Simulation summary

## corundum (aluminum oxide), magnesium–germanium complex (Mg(Al)–Ge(Al)), charge -1, spin 1/2, about C3 symmetry, nucleus: O with 2 Al at 1.83 to 1.84 Å, 1 Ge at 2.02 Å and 1 Mg at 2.11 Å, 2.02 Å from the atom with the most spin, mean of 3 alike
DD-PBE0 on HSE06 geometries results
remark: this charge is never the stable one
¹⁷O Fermi contact term: -55.9 MHz
anisotropic part b of the ¹⁷O hyperfine interaction (A∥ = a_iso + 2b): -9.83 MHz
nuclear quadrupole coupling constant of ¹⁷O: 3.38 MHz
site spin magnetisation (Voronoi-cell integration): 0.058 electrons

## monoclinic hafnia (space group P2₁/c, monoclinic), tantalum–barium complex (Ta(Hf)–Ba(Hf)), charge 0, spin 1/2, about C1 symmetry, nucleus: O with 2 Hf at 2.00 to 2.06 Å, 1 O at 2.04 Å and 1 Ba at 2.45 Å, 2.04 Å from the atom with the most spin
DD-PBE0 on HSE06 geometries results
remark: this charge is never the stable one
¹⁷O Fermi contact term: -62.9 MHz
anisotropic part b of the ¹⁷O hyperfine interaction (A∥ = a_iso + 2b): -72.4 MHz
nuclear quadrupole coupling constant of ¹⁷O: -6.27 MHz
site spin magnetisation (Voronoi-cell integration): 0.428 electrons